Relaxed structures from a DFT study of Ni substituting for Ir at the Σ5 (310)[001] symmetric tilt grain boundary in CsCl-type IrAl

They can include metastable forms and reference structures, such as a clean host or a free molecule. Learned potentials proposed many of the starting structures, and made any amorphous part.

A periodic cell (Al78Ir77Ni), relaxed in r2SCAN with the first 24 atoms held:
156
Lattice="8.9808 0 0 0 9.4666 0 0 0 25.6128" pbc="T T T"
Al 1.497 4.186 0
Al 4.49 4.186 0
Al 7.484 4.186 0
Ir 0 9.082 0
Ir 2.994 9.082 0
Ir 5.987 9.082 0
Al 1.497 1.358 1.299
Al 4.49 1.358 1.299
Al 7.484 1.358 1.299
Ir 0 6.044 1.29
Ir 2.994 6.044 1.29
Ir 5.987 6.044 1.29
Al 1.497 7.976 1.957
Al 4.49 7.976 1.957
Al 7.484 7.976 1.957
Al 1.497 7.976 23.656
Al 4.49 7.976 23.656
Al 7.484 7.976 23.656
Al 1.497 1.358 24.313
Al 4.49 1.358 24.313
Al 7.484 1.358 24.313
Ir 0 6.044 24.323
Ir 2.994 6.044 24.323
Ir 5.987 6.044 24.323
Ir 0.001 3.263 2.097
Ir 2.994 3.263 2.095
Ir 5.989 3.263 2.094
Ir 0 0.397 3.088
Ir 2.993 0.397 3.087
Ir 5.988 0.397 3.086
Al 1.497 5.182 3.09
Al 4.491 5.182 3.09
Al 7.484 5.182 3.09
Al 1.497 2.364 4.002
Al 4.491 2.364 4.001
Al 7.485 2.364 4.002
Ir 0 7.094 4.056
Ir 2.994 7.094 4.055
Ir 5.987 7.094 4.055
Ir 0 4.247 5.004
Ir 2.994 4.247 5
Ir 5.987 4.247 5
Al 1.497 8.962 4.992
Al 4.491 8.962 4.991
Al 7.484 8.962 4.992
Ir 0 1.418 5.92
Ir 2.993 1.415 5.911
Ir 5.989 1.415 5.911
Al 1.498 6.164 5.924
Al 4.491 6.163 5.926
Al 7.483 6.164 5.924
Al 1.497 3.314 6.902
Al 4.491 3.312 6.901
Al 7.485 3.314 6.902
Ir 0.001 8.065 6.915
Ir 2.995 8.063 6.912
Ir 5.988 8.063 6.912
Al 1.497 0.519 7.832
Al 4.491 0.518 7.831
Al 7.486 0.519 7.832
Ir 0.001 5.229 7.822
Ir 2.993 5.228 7.822
Ir 5.989 5.228 7.822
Ir 0.001 2.399 8.81
Ir 2.99 2.382 8.767
Ir 5.993 2.382 8.766
Al 1.497 7.114 8.817
Al 4.491 7.11 8.82
Al 7.485 7.114 8.817
Al 1.481 4.297 9.742
Al 4.491 4.287 9.733
Al 7.502 4.297 9.742
Ir 0.001 9.093 9.733
Ir 2.992 9.079 9.732
Ir 5.99 9.079 9.732
Ir -0.001 6.19 10.72
Ir 2.99 6.204 10.724
Ir 5.99 6.204 10.724
Al 1.471 1.506 10.881
Al 4.492 1.494 10.855
Al 7.513 1.505 10.881
Ni 0.001 3.438 11.48
Ir 2.966 3.415 11.508
Ir 6.017 3.415 11.507
Al 1.498 8.105 11.506
Al 4.492 8.11 11.507
Al 7.485 8.105 11.506
Ir 0.003 0.345 12.81
Ir 2.995 0.384 12.802
Ir 5.992 0.384 12.801
Al 1.467 5.253 12.79
Al 4.493 5.273 12.811
Al 7.518 5.253 12.79
Ir 0.001 3.413 14.023
Ir 2.988 3.424 14.086
Ir 5.995 3.424 14.085
Al 1.508 8.104 14.105
Al 4.492 8.111 14.105
Al 7.476 8.104 14.105
Al 1.491 1.489 14.742
Al 7.493 1.489 14.742
Al 4.492 1.497 14.752
Ir 0.001 6.212 14.882
Ir 2.996 6.206 14.892
Ir 5.987 6.206 14.892
Al 1.481 4.287 15.862
Al 4.492 4.287 15.882
Al 7.503 4.287 15.861
Ir 0.002 9.073 15.88
Ir 2.996 9.078 15.883
Ir 5.988 9.078 15.883
Ir 0.001 2.374 16.834
Ir 2.991 2.379 16.846
Ir 5.992 2.379 16.846
Al 1.497 7.105 16.794
Al 4.492 7.105 16.795
Al 7.486 7.105 16.794
Al 1.498 0.51 17.783
Al 4.492 0.515 17.784
Al 7.485 0.51 17.783
Ir 0.001 5.22 17.788
Ir 2.993 5.222 17.789
Ir 5.991 5.222 17.789
Al 1.498 3.31 18.712
Al 4.491 3.309 18.713
Al 7.485 3.31 18.712
Ir 0.001 8.057 18.704
Ir 2.994 8.058 18.701
Ir 5.988 8.058 18.701
Ir 0.001 1.412 19.699
Ir 2.994 1.41 19.703
Ir 5.989 1.41 19.703
Al 1.498 6.158 19.688
Al 4.491 6.157 19.686
Al 7.484 6.158 19.688
Ir 0 4.243 20.612
Ir 2.994 4.243 20.612
Ir 5.987 4.243 20.613
Al 1.498 8.957 20.622
Al 4.491 8.957 20.621
Al 7.484 8.957 20.622
Al 1.497 2.361 21.611
Al 4.491 2.361 21.612
Al 7.485 2.361 21.612
Ir 0 7.09 21.559
Ir 2.994 7.09 21.557
Ir 5.987 7.09 21.557
Ir 0 0.394 22.524
Ir 2.994 0.393 22.527
Ir 5.987 0.393 22.527
Al 1.498 5.18 22.524
Al 4.491 5.18 22.523
Al 7.484 5.18 22.524
Ir 0.001 3.261 23.518
Ir 2.994 3.261 23.518
Ir 5.988 3.261 23.518

A periodic cell (Al78Ir77Ni, net moment 0.2 μB), relaxed in r2SCAN with the first 24 atoms held:
156
Lattice="8.9808 0 0 0 9.4666 0 0 0 25.6128" pbc="T T T"
Al 1.497 4.186 0
Al 4.49 4.186 0
Al 7.484 4.186 0
Ir 0 9.082 0
Ir 2.994 9.082 0
Ir 5.987 9.082 0
Al 1.497 1.358 1.299
Al 4.49 1.358 1.299
Al 7.484 1.358 1.299
Ir 0 6.044 1.29
Ir 2.994 6.044 1.29
Ir 5.987 6.044 1.29
Al 1.497 7.976 1.957
Al 4.49 7.976 1.957
Al 7.484 7.976 1.957
Al 1.497 7.976 23.656
Al 4.49 7.976 23.656
Al 7.484 7.976 23.656
Al 1.497 1.358 24.313
Al 4.49 1.358 24.313
Al 7.484 1.358 24.313
Ir 0 6.044 24.323
Ir 2.994 6.044 24.323
Ir 5.987 6.044 24.323
Ir 0.002 3.264 2.093
Ir 2.995 3.264 2.095
Ir 5.989 3.264 2.095
Ir 0 0.398 3.085
Ir 2.994 0.397 3.085
Ir 5.987 0.397 3.084
Al 1.498 5.183 3.088
Al 4.491 5.183 3.088
Al 7.484 5.183 3.088
Al 1.498 2.365 3.999
Al 4.491 2.365 4
Al 7.484 2.365 3.999
Ir 0 7.097 4.054
Ir 2.994 7.096 4.053
Ir 5.987 7.096 4.053
Ir 0 4.25 4.997
Ir 2.994 4.251 5
Ir 5.987 4.251 5.001
Al 1.498 8.964 4.989
Al 4.491 8.963 4.991
Al 7.483 8.964 4.989
Ir 0 1.418 5.908
Ir 2.994 1.417 5.907
Ir 5.987 1.417 5.907
Al 1.498 6.168 5.92
Al 4.491 6.168 5.923
Al 7.484 6.168 5.92
Al 1.498 3.317 6.893
Al 4.491 3.315 6.897
Al 7.484 3.317 6.893
Ir 0.001 8.069 6.91
Ir 2.993 8.066 6.911
Ir 5.989 8.066 6.911
Al 1.497 0.521 7.827
Al 4.491 0.519 7.83
Al 7.485 0.521 7.827
Ir 0.001 5.246 7.823
Ir 2.994 5.234 7.821
Ir 5.989 5.234 7.822
Ir 0.001 2.395 8.757
Ir 2.991 2.385 8.761
Ir 5.991 2.385 8.761
Al 1.481 7.111 8.822
Al 4.491 7.113 8.819
Al 7.5 7.111 8.823
Al 1.482 4.32 9.723
Al 4.491 4.293 9.723
Al 7.5 4.32 9.723
Ir 0.001 9.078 9.732
Ir 2.992 9.076 9.73
Ir 5.99 9.076 9.73
Ni 8.98 6.207 10.643
Ir 2.96 6.209 10.717
Ir 6.019 6.209 10.718
Al 1.491 1.494 10.862
Al 4.491 1.492 10.856
Al 7.492 1.494 10.861
Ir 2.988 3.429 11.508
Ir 5.993 3.429 11.508
Ir 0.001 3.454 11.491
Al 1.488 8.081 11.49
Al 4.492 8.101 11.506
Al 7.495 8.081 11.49
Ir 0.003 0.311 12.796
Ir 2.996 0.38 12.801
Ir 5.991 0.381 12.801
Al 1.518 5.249 12.806
Al 7.467 5.248 12.806
Al 4.493 5.259 12.807
Ir 0.001 3.407 14.092
Ir 2.997 3.408 14.1
Ir 5.986 3.408 14.1
Al 1.514 8.084 14.091
Al 4.492 8.096 14.1
Al 7.471 8.084 14.092
Al 1.494 1.474 14.748
Al 7.49 1.474 14.748
Al 4.492 1.475 14.757
Ir 0.001 6.19 14.863
Ir 3.002 6.191 14.906
Ir 5.981 6.191 14.906
Al 1.497 4.276 15.885
Al 4.492 4.273 15.897
Al 7.486 4.276 15.885
Ir 0.002 9.057 15.872
Ir 2.995 9.062 15.883
Ir 5.989 9.062 15.883
Ir 0.001 2.365 16.849
Al 1.496 7.095 16.792
Al 4.492 7.097 16.804
Al 7.487 7.095 16.792
Ir 2.994 2.364 16.854
Ir 5.989 2.364 16.854
Al 1.496 0.499 17.784
Al 4.492 0.5 17.787
Al 7.487 0.499 17.784
Ir 0.001 5.217 17.786
Ir 2.994 5.214 17.799
Ir 5.99 5.214 17.799
Al 1.498 3.3 18.718
Al 4.491 3.299 18.72
Al 7.485 3.3 18.718
Ir 0.001 8.049 18.703
Ir 2.993 8.05 18.705
Ir 5.989 8.05 18.705
Ir 0.001 1.403 19.704
Ir 2.994 1.402 19.706
Ir 5.989 1.402 19.707
Al 1.497 6.152 19.692
Al 4.491 6.151 19.693
Al 7.485 6.152 19.692
Ir 0 4.239 20.611
Ir 2.993 4.237 20.616
Ir 5.988 4.237 20.616
Al 1.497 8.952 20.624
Al 4.491 8.952 20.624
Al 7.485 8.952 20.624
Al 1.497 2.356 21.613
Al 4.491 2.356 21.614
Al 7.484 2.356 21.613
Ir 0 7.086 21.559
Ir 2.994 7.086 21.56
Ir 5.988 7.086 21.56
Ir 0 0.39 22.528
Ir 2.994 0.39 22.528
Ir 5.987 0.39 22.529
Al 1.497 5.176 22.526
Al 4.491 5.176 22.526
Al 7.484 5.176 22.526
Ir 0 3.26 23.517
Ir 2.993 3.259 23.519
Ir 5.988 3.259 23.519

A periodic cell (Al78Ir77Ni), relaxed in r2SCAN with the first 24 atoms held:
156
Lattice="8.9808 0 0 0 9.4666 0 0 0 25.6128" pbc="T T T"
Al 1.497 4.186 0
Al 4.49 4.186 0
Al 7.484 4.186 0
Ir 0 9.082 0
Ir 2.994 9.082 0
Ir 5.987 9.082 0
Al 1.497 1.358 1.299
Al 4.49 1.358 1.299
Al 7.484 1.358 1.299
Ir 0 6.044 1.29
Ir 2.994 6.044 1.29
Ir 5.987 6.044 1.29
Al 1.497 7.976 1.957
Al 4.49 7.976 1.957
Al 7.484 7.976 1.957
Al 1.497 7.976 23.656
Al 4.49 7.976 23.656
Al 7.484 7.976 23.656
Al 1.497 1.358 24.313
Al 4.49 1.358 24.313
Al 7.484 1.358 24.313
Ir 0 6.044 24.323
Ir 2.994 6.044 24.323
Ir 5.987 6.044 24.323
Ir 0.001 3.263 2.094
Ir 2.995 3.262 2.093
Ir 5.988 3.262 2.093
Ir 0 0.399 3.083
Ir 2.994 0.395 3.082
Ir 5.987 0.395 3.081
Al 1.497 5.18 3.088
Al 4.491 5.179 3.088
Al 7.484 5.18 3.088
Al 1.498 2.362 4.001
Al 4.491 2.361 4.002
Al 7.484 2.362 4.001
Ir 0 7.09 4.035
Ir 2.996 7.091 4.048
Ir 5.985 7.091 4.048
Ir 0 4.245 4.998
Ir 2.994 4.244 4.997
Ir 5.987 4.244 4.998
Al 1.497 8.957 4.983
Al 4.491 8.959 4.989
Al 7.485 8.957 4.982
Ir 0 1.413 5.906
Ir 2.992 1.41 5.907
Ir 5.989 1.41 5.907
Al 1.497 6.161 5.914
Al 4.491 6.161 5.922
Al 7.484 6.161 5.914
Al 1.497 3.309 6.899
Al 4.491 3.312 6.901
Al 7.485 3.309 6.899
Ir 0.001 8.052 6.88
Ir 2.995 8.057 6.9
Ir 5.987 8.057 6.9
Al 1.481 0.494 7.831
Al 4.491 0.511 7.826
Al 7.501 0.494 7.83
Ir 0.001 5.23 7.814
Ir 2.991 5.23 7.819
Ir 5.991 5.23 7.819
Ir 0.001 2.357 8.766
Ir 2.99 2.377 8.762
Ir 5.992 2.377 8.762
Al 1.479 7.133 8.811
Al 4.491 7.114 8.822
Al 7.503 7.133 8.811
Ni 0.001 9.045 9.581
Al 1.497 4.3 9.727
Al 4.491 4.309 9.737
Al 7.486 4.3 9.727
Ir 2.97 9.078 9.72
Ir 6.013 9.078 9.72
Ir 0 6.227 10.723
Ir 2.981 6.235 10.73
Ir 6 6.235 10.73
Al 1.473 1.463 10.835
Al 4.491 1.492 10.847
Al 7.511 1.463 10.835
Ir 0.001 3.399 11.506
Ir 2.987 3.423 11.517
Ir 5.995 3.423 11.517
Al 1.406 8.203 11.458
Al 4.492 8.151 11.5
Al 7.577 8.203 11.458
Ir 2.992 0.43 12.835
Ir 5.995 0.43 12.835
Al 1.485 5.278 12.801
Al 4.493 5.282 12.791
Al 7.499 5.278 12.801
Ir 0.003 0.469 12.901
Ir 0.001 3.425 14.1
Ir 2.994 3.434 14.095
Ir 5.989 3.434 14.095
Al 1.493 8.13 14.086
Al 4.492 8.128 14.099
Al 7.49 8.13 14.087
Al 1.505 1.505 14.794
Al 4.492 1.502 14.769
Al 7.478 1.505 14.794
Ir 0 6.222 14.886
Ir 2.994 6.218 14.889
Ir 5.988 6.218 14.889
Al 1.496 4.303 15.887
Al 4.491 4.302 15.888
Al 7.487 4.303 15.887
Ir 0.001 9.071 15.909
Ir 2.994 9.076 15.891
Ir 5.989 9.076 15.891
Al 1.496 7.112 16.797
Al 4.491 7.11 16.796
Al 7.487 7.113 16.797
Ir 0.001 2.389 16.864
Ir 2.995 2.386 16.859
Ir 5.987 2.386 16.859
Al 1.497 0.515 17.793
Al 4.491 0.515 17.79
Al 7.486 0.515 17.793
Ir 0.001 5.231 17.8
Ir 2.994 5.231 17.8
Ir 5.989 5.231 17.8
Al 1.498 3.316 18.726
Al 4.491 3.316 18.725
Al 7.484 3.316 18.726
Ir 0.001 8.06 18.715
Ir 2.994 8.062 18.707
Ir 5.987 8.062 18.707
Ir 0.001 1.415 19.711
Ir 2.994 1.414 19.711
Ir 5.987 1.414 19.711
Al 1.497 6.164 19.695
Al 4.491 6.164 19.694
Al 7.485 6.164 19.695
Ir 0 4.248 20.62
Ir 2.994 4.248 20.62
Ir 5.987 4.248 20.62
Al 1.497 8.96 20.626
Al 4.491 8.96 20.625
Al 7.484 8.96 20.627
Al 1.497 2.364 21.617
Al 4.491 2.364 21.617
Al 7.484 2.364 21.617
Ir 0 7.093 21.564
Ir 2.994 7.093 21.562
Ir 5.987 7.093 21.562
Ir 0 0.395 22.53
Ir 2.994 0.394 22.53
Ir 5.987 0.394 22.531
Al 1.497 5.182 22.527
Al 4.491 5.181 22.527
Al 7.485 5.181 22.527
Ir 0.001 3.262 23.521
Ir 2.994 3.262 23.521
Ir 5.988 3.262 23.521

A periodic cell (Al78Ir77Ni), relaxed in r2SCAN with the first 24 atoms held:
156
Lattice="8.9808 0 0 0 9.4666 0 0 0 25.6128" pbc="T T T"
Al 1.497 4.186 0
Al 4.49 4.186 0
Al 7.484 4.186 0
Ir 0 9.082 0
Ir 2.994 9.082 0
Ir 5.987 9.082 0
Al 1.497 1.358 1.299
Al 4.49 1.358 1.299
Al 7.484 1.358 1.299
Ir 0 6.044 1.29
Ir 2.994 6.044 1.29
Ir 5.987 6.044 1.29
Al 1.497 7.976 1.957
Al 4.49 7.976 1.957
Al 7.484 7.976 1.957
Al 1.497 7.976 23.656
Al 4.49 7.976 23.656
Al 7.484 7.976 23.656
Al 1.497 1.358 24.313
Al 4.49 1.358 24.313
Al 7.484 1.358 24.313
Ir 0 6.044 24.323
Ir 2.994 6.044 24.323
Ir 5.987 6.044 24.323
Ir 0.001 3.263 2.09
Ir 2.994 3.263 2.09
Ir 5.989 3.263 2.09
Ir 0 0.397 3.079
Ir 2.994 0.395 3.079
Ir 5.987 0.395 3.078
Al 1.497 5.18 3.084
Al 4.491 5.18 3.085
Al 7.484 5.18 3.084
Al 1.497 2.363 3.994
Al 4.491 2.363 3.993
Al 7.485 2.363 3.994
Ir 0 7.09 4.038
Ir 2.995 7.091 4.046
Ir 5.987 7.091 4.046
Ir 0.001 4.246 4.992
Ir 2.994 4.246 4.992
Ir 5.987 4.246 4.992
Al 1.497 8.957 4.98
Al 4.491 8.958 4.983
Al 7.485 8.957 4.98
Ir 0 1.414 5.896
Ir 2.994 1.412 5.896
Ir 5.987 1.412 5.896
Al 1.497 6.161 5.914
Al 4.491 6.16 5.917
Al 7.485 6.161 5.914
Al 1.498 3.312 6.888
Al 4.491 3.312 6.89
Al 7.484 3.312 6.888
Ir 0.001 8.05 6.876
Ir 2.996 8.057 6.896
Ir 5.987 8.057 6.896
Al 1.498 0.51 7.807
Al 4.491 0.514 7.815
Al 7.485 0.51 7.807
Ir 0.001 5.226 7.816
Ir 2.994 5.227 7.812
Ir 5.989 5.227 7.812
Ir 0.001 2.383 8.745
Ir 2.993 2.381 8.752
Ir 5.99 2.381 8.752
Al 1.493 7.11 8.809
Al 4.491 7.108 8.811
Al 7.489 7.11 8.809
Al 1.494 4.301 9.73
Al 4.492 4.295 9.73
Al 7.489 4.3 9.73
Ir 0.001 9.074 9.684
Ir 2.996 9.074 9.709
Ir 5.987 9.074 9.708
Ir 0 6.241 10.745
Ir 2.994 6.213 10.718
Ir 5.987 6.213 10.718
Al 1.481 1.482 10.83
Al 4.492 1.491 10.84
Al 7.503 1.482 10.83
Ir 0.001 3.411 11.513
Ir 2.99 3.414 11.515
Ir 5.994 3.414 11.516
Al 4.492 8.13 11.507
Al 1.485 8.16 11.507
Al 7.499 8.16 11.507
Ir 2.951 0.406 12.804
Ir 6.037 0.406 12.804
Ni 0.005 0.622 12.801
Al 1.499 5.278 12.807
Al 4.493 5.271 12.807
Al 7.485 5.278 12.807
Ir 0.002 3.417 14.102
Ir 2.99 3.418 14.099
Ir 5.994 3.418 14.099
Al 4.492 8.134 14.108
Al 1.485 8.163 14.108
Al 7.498 8.162 14.108
Al 1.48 1.484 14.78
Al 4.492 1.493 14.77
Al 7.504 1.484 14.779
Ir 0.001 6.245 14.87
Ir 2.994 6.217 14.896
Ir 5.987 6.217 14.896
Al 1.494 4.304 15.886
Al 4.491 4.298 15.885
Al 7.489 4.304 15.886
Ir 0.001 9.078 15.931
Ir 2.996 9.079 15.906
Ir 5.988 9.079 15.906
Al 1.493 7.113 16.805
Al 4.491 7.11 16.803
Al 7.489 7.113 16.805
Ir 0.001 2.386 16.868
Ir 2.993 2.384 16.862
Ir 5.99 2.384 16.862
Al 1.498 0.513 17.807
Al 4.491 0.517 17.799
Al 7.485 0.512 17.807
Ir 0.001 5.228 17.798
Ir 2.994 5.229 17.802
Ir 5.989 5.229 17.802
Al 1.498 3.315 18.725
Al 4.491 3.314 18.723
Al 7.484 3.314 18.725
Ir 0.001 8.051 18.738
Ir 2.996 8.059 18.718
Ir 5.987 8.059 18.718
Ir 0 1.415 19.718
Ir 2.994 1.413 19.717
Ir 5.987 1.413 19.717
Al 1.497 6.161 19.7
Al 4.491 6.161 19.697
Al 7.485 6.161 19.7
Ir 0 4.246 20.621
Ir 2.994 4.246 20.622
Ir 5.987 4.246 20.622
Al 1.497 8.958 20.633
Al 4.491 8.959 20.63
Al 7.485 8.958 20.633
Al 1.497 2.364 21.619
Al 4.491 2.364 21.62
Al 7.485 2.364 21.619
Ir 0 7.091 21.575
Ir 2.995 7.091 21.567
Ir 5.987 7.092 21.567
Ir 0 0.396 22.533
Ir 2.994 0.394 22.534
Ir 5.987 0.394 22.534
Al 1.497 5.18 22.529
Al 4.491 5.18 22.528
Al 7.484 5.18 22.529
Ir 0.001 3.262 23.523
Ir 2.994 3.262 23.523
Ir 5.988 3.262 23.523

A slab (Al78Ir77Ni), relaxed in r2SCAN with the first 24 atoms held:
156
Lattice="8.9808 0 0 0 9.4666 0 0 0 38.58" pbc="T T F"
Al 1.499 7.913 16.852
Al 4.492 7.913 16.852
Al 7.486 7.913 16.852
Al 1.499 1.309 17.515
Al 4.492 1.309 17.515
Al 7.486 1.309 17.515
Ir 0.002 5.98 17.542
Ir 2.995 5.98 17.542
Ir 5.989 5.98 17.542
Al 1.499 4.112 18.808
Al 4.492 4.112 18.808
Al 7.486 4.112 18.808
Ir 0.002 9.014 18.815
Ir 2.995 9.014 18.815
Ir 5.989 9.014 18.815
Al 1.499 1.297 20.113
Al 4.492 1.297 20.113
Al 7.486 1.297 20.113
Ir 0.002 5.979 20.097
Ir 2.995 5.979 20.097
Ir 5.989 5.979 20.097
Al 1.499 7.908 20.777
Al 4.492 7.908 20.777
Al 7.486 7.908 20.777
Al 1.505 5.082 6.516
Al 4.496 5.087 6.499
Al 7.484 5.082 6.516
Ir 0.006 3.302 7.359
Ir 3.004 3.254 7.353
Ir 5.989 3.254 7.354
Al 1.502 1.315 8.036
Al 4.495 1.297 8.041
Al 7.488 1.315 8.037
Ni 0.004 6.125 8.225
Ir 2.966 6.155 8.19
Ir 6.023 6.155 8.191
Al 1.511 4.266 9.125
Al 4.495 4.271 9.116
Al 7.479 4.266 9.126
Ir 0.003 9.016 9.121
Ir 2.986 8.996 9.11
Ir 6.001 8.996 9.11
Al 1.468 7.111 9.957
Al 4.493 7.124 9.973
Al 7.52 7.111 9.957
Ir 0.004 2.347 10.095
Ir 2.998 2.34 10.101
Ir 5.991 2.34 10.101
Al 1.503 0.418 10.936
Al 4.494 0.412 10.925
Al 7.484 0.418 10.936
Ir 0.004 5.195 11.004
Ir 2.996 5.198 11.025
Ir 5.992 5.198 11.025
Al 1.501 3.268 11.933
Al 4.494 3.271 11.93
Al 7.486 3.268 11.933
Ir 0.003 7.988 11.96
Ir 2.994 7.991 11.96
Ir 5.992 7.991 11.96
Ir 0.003 1.35 12.904
Ir 2.997 1.349 12.907
Ir 5.989 1.349 12.907
Al 1.499 6.11 12.905
Al 4.493 6.112 12.905
Al 7.488 6.11 12.905
Ir 0.003 4.192 13.835
Ir 2.996 4.194 13.832
Ir 5.99 4.194 13.832
Al 1.5 8.908 13.829
Al 4.493 8.907 13.826
Al 7.486 8.908 13.829
Al 1.5 2.3 14.801
Al 4.493 2.301 14.801
Al 7.485 2.3 14.801
Ir 0.002 7.038 14.793
Ir 2.996 7.037 14.794
Ir 5.989 7.037 14.794
Ir 0.002 0.34 15.742
Ir 2.996 0.339 15.742
Ir 5.989 0.339 15.743
Al 1.499 5.126 15.734
Al 4.493 5.125 15.733
Al 7.486 5.126 15.734
Ir 0.003 3.208 16.718
Ir 2.995 3.208 16.715
Ir 5.991 3.208 16.716
Ir 0.002 3.203 20.904
Ir 2.996 3.203 20.904
Ir 5.989 3.203 20.904
Ir 0.002 0.331 21.89
Ir 2.995 0.331 21.89
Ir 5.989 0.331 21.89
Al 1.499 5.121 21.896
Al 4.492 5.121 21.896
Al 7.486 5.121 21.896
Al 1.499 2.296 22.81
Al 4.492 2.296 22.81
Al 7.486 2.296 22.81
Ir 0.002 7.03 22.853
Ir 2.995 7.03 22.853
Ir 5.989 7.03 22.853
Ir 0.002 4.183 23.789
Ir 2.996 4.183 23.789
Ir 5.989 4.183 23.789
Al 1.499 8.89 23.808
Al 4.492 8.89 23.808
Al 7.486 8.89 23.808
Ir 0.002 1.346 24.708
Ir 2.996 1.346 24.708
Ir 5.989 1.346 24.708
Al 1.499 6.098 24.734
Al 4.493 6.098 24.734
Al 7.486 6.098 24.734
Al 1.499 3.261 25.683
Al 4.493 3.261 25.683
Al 7.486 3.261 25.683
Ir 0.002 7.982 25.702
Ir 2.996 7.982 25.703
Ir 5.989 7.982 25.703
Ir 0.002 5.151 26.605
Ir 2.996 5.151 26.605
Ir 5.989 5.151 26.605
Al 1.499 0.422 26.651
Al 4.493 0.422 26.651
Al 7.486 0.422 26.651
Ir 0.003 2.34 27.537
Ir 2.996 2.34 27.537
Ir 5.99 2.34 27.537
Al 1.499 7.04 27.66
Al 4.493 7.04 27.66
Al 7.487 7.04 27.66
Ir 0.003 8.967 28.494
Ir 2.996 8.967 28.494
Ir 5.99 8.967 28.494
Al 1.499 4.286 28.592
Al 4.493 4.286 28.592
Al 7.486 4.286 28.592
Al 1.5 1.416 29.47
Al 4.493 1.416 29.47
Al 7.487 1.416 29.47
Ir 0.002 6.163 29.474
Ir 2.995 6.163 29.474
Ir 5.989 6.163 29.474
Ir 0.003 3.306 30.367
Ir 2.997 3.306 30.367
Ir 5.99 3.306 30.367
Al 1.5 7.923 30.558
Al 4.493 7.923 30.558
Al 7.487 7.923 30.558
Ir 0.004 0.408 31.243
Ir 2.997 0.408 31.243
Ir 5.991 0.408 31.243
Al 1.5 2.237 32.083
Al 4.494 2.237 32.083
Al 7.487 2.237 32.083
